TaNb2Mo5 (I4/mmm), -1% biaxial strain in the (001) plane by HSE06 → electronic DOS in a window of about ±0.2 eV centered on the Fermi energy 0.446 states/eV per atom, strain-induced change in total energy 5.410 meV/atom, average in-plane normal stress (+ tensile, − compressive) -5.407 GPa
Ga2Cr2YC (No. 123) by rSCAN → electronic DOS in a window of about ±0.2 eV centered on the Fermi energy 0.277 states/eV per atom, spin polarization ratio near the Fermi energy 9.76 %, maximum local spin moment 2.064 μB
A15 W, +1% strain along the [110] axis, no transverse cell relaxation by LDA → electronic DOS in a window of about ±0.2 eV centered on the Fermi energy 0.321 states/eV per atom
CdPd5P (No. 123), using the Pd5GaP cell parameters by PBEsol → electronic DOS in a window of about ±0.2 eV centered on the Fermi energy 0.351 states/eV per atom
TiV3C2 (P3m1) by r2SCAN → electronic DOS in a window of about ±0.2 eV centered on the Fermi energy 0.695 states/eV per atom, orientationally averaged unscreened plasma frequency 2.943 eV, ω_p (basal plane) 3.003 eV, bare c-axis plasma frequency ω_p,c 2.820 eV, bulk resistivity × MFP, directional mean 13.24 10⁻¹⁶ Ω m², bulk resistivity × MFP, basal plane 12.74 10⁻¹⁶ Ω m²
NbSnS2Se2 (P-6m2), at 0.5 GPa by rVV10 → electronic DOS in a window of about ±0.2 eV centered on the Fermi energy 0.633 states/eV per atom
PbPdBaSi2 (No. 107), using the BaPdGeSi2 cell parameters by PBEsol → electronic DOS in a window of about ±0.2 eV centered on the Fermi energy 0.329 states/eV per atom
IrCoGeSi (Pmn21), on the lattice of IrPdGeSi by r2SCAN → electronic DOS in a window of about ±0.2 eV centered on the Fermi energy 0.719 states/eV per atom
Ga3NPSb (No. 156) by WC (remark: doubtful) → electronic DOS in a window of about ±0.2 eV centered on the Fermi energy 0.208 states/eV per atom
MgRhRuTi (No. 216), using the TiRuRhIn cell parameters by revTPSS → electronic DOS in a window of about ±0.2 eV centered on the Fermi energy 0.654 states/eV per atom, Fermi velocity averaged over the Fermi surface 4.637 10⁵ m/s
SnPt2Mg (No. 139) by r2SCAN+SOC → electronic DOS in a window of about ±0.2 eV centered on the Fermi energy 0.359 states/eV per atom, Fermi velocity averaged over the Fermi surface 9.267 10⁵ m/s
CoHf2N (No. 63), -0.8% strain applied along the [010] axis by PBEsol → electronic DOS in a window of about ±0.2 eV centered on the Fermi energy 0.696 states/eV per atom, strain-induced change in total energy 0.722 meV/atom, uniaxial stress (+ tensile, − compressive) -2.049 GPa